Relaxed structures from a DFT study of a free-standing (111) film of 5 cation layers cut from cubic (fluorite, Fm-3m) CeO2; with 1 H2O taken up on each face per 51 Å² cell

They can include metastable forms, forms that only their symmetry keeps from distorting, and reference structures, such as a clean host or a free molecule. Many lattices were held, and may come from another functional. Learned potentials proposed many of the starting structures, and made any amorphous part.

A film (20 Ce, 4 H and 42 O atoms), relaxed in r2SCAN+rVV10:
66
Lattice="7.6747 0 0 3.8374 6.6465 0 0 0 31.7" pbc="T T F"
O 8.023 4.64 7.015
H 8.907 4.248 7.11
H 8.122 5.602 7.121
O 0.013 0.009 8.849
O 3.882 0.095 8.782
O 2.022 3.315 8.783
O 5.755 3.324 8.883
Ce 1.964 1.135 9.595
Ce 5.784 1.126 9.61
Ce 3.867 4.447 9.61
Ce 7.678 4.433 9.58
O 3.855 2.226 10.428
O 7.731 2.255 10.372
O 9.583 5.533 10.378
O 5.818 5.569 10.372
O 1.937 1.119 11.924
O 5.804 1.121 11.909
O 7.692 4.441 11.94
O 3.872 4.466 11.909
Ce 3.866 2.232 12.721
Ce 7.708 2.234 12.714
Ce 5.789 5.559 12.715
Ce 9.618 5.553 12.712
O 0.026 0.015 13.506
O 3.873 0.024 13.493
O 1.958 3.343 13.495
O 5.775 3.335 13.501
O 3.864 2.229 15.076
O 7.708 2.238 15.062
O 5.793 5.558 15.064
O 9.617 5.554 15.068
Ce 0.029 0.018 15.847
Ce 5.786 3.34 15.849
Ce 3.868 0.017 15.854
Ce 1.948 3.341 15.852
O 1.942 1.124 16.637
O 5.793 1.128 16.633
O 7.702 4.444 16.639
O 3.871 4.453 16.626
O 0.025 0.011 18.208
O 3.872 0.021 18.195
O 1.96 3.347 18.2
O 5.777 3.339 18.207
Ce 1.946 1.123 18.987
Ce 5.792 1.128 18.99
Ce 3.868 4.449 18.98
Ce 7.702 4.448 18.987
O 3.863 2.215 19.793
O 7.717 2.241 19.761
O 5.797 5.562 19.778
O 9.606 5.561 19.792
O 1.915 1.113 21.329
O 5.827 1.147 21.323
O 7.679 4.427 21.329
O 3.879 4.456 21.273
Ce 3.868 2.235 22.091
Ce 7.731 2.25 22.121
Ce 5.77 5.546 22.106
Ce 9.625 5.556 22.092
O 1.979 3.358 22.818
O 3.884 0.028 22.852
O 5.714 3.365 22.916
O 3.852 6.584 22.922
H 7.299 1.066 24.564
H 6.505 2.415 24.605
O 7.392 2.027 24.685
